* β-Pt2Si, Ni-for-Pt substitution (Ni_Pt) (11-fold site), dopant: Ni, 8.33%: r²SCAN unit-cell edge length a 6.518 Å, c-axis length 3.547 Å, mean dopant–neighbour distance over the 11 closest atoms 2.717 Å, volumetric strain based on volume per atom -1.221 %
* AuCu4Zn4 (I4/mmm), Ag-for-Zn substitution (Ag_Zn), substituted fraction x = 1/12: r²SCAN unit-cell edge length a 7.965 Å, c-axis length 3.765 Å, mean dopant–neighbour distance over the 12 closest atoms 2.700 Å, volumetric strain based on volume per atom 1.204 %
* ZnAlAsS (Cm): GGA-PBEsol unit-cell edge length a 6.793 Å, lattice parameter b 3.922 Å, c-axis length 6.730 Å, ρ_calc 3.921 g/cc, avg. NN distance rNN 2.356 Å, average distance from As to its 4 nearest neighbors 2.411 Å
* Mg2SSe5Zn4 (P3m1): r²SCAN unit-cell edge length a 4.028 Å, c-axis length 19.92 Å
* Hf3O8Sn (P2): r²SCAN unit-cell edge length a 4.883 Å, lattice parameter b 5.728 Å, c-axis length 5.217 Å
* HgIn4P4S (R3m): HSE unit-cell edge length a 4.174 Å, c-axis length 51.21 Å, ρ_calc 5.261 g/cc, avg. NN distance rNN 2.522 Å, min. internuclear distance 2.471 Å
* Ag2Al9Ti (P4/mmm), Mg-for-Ag substitution (Mg_Ag), substituted fraction x = 1/8: r²SCAN unit-cell edge length a 3.975 Å, c-axis length 12.34 Å, mean dopant–neighbour distance over the 12 closest atoms 2.868 Å, volumetric strain based on volume per atom 0.282 %
* Co7Cu3 (P-6m2): GGA-PBEsol unit-cell edge length a 2.459 Å, c-axis length 20.37 Å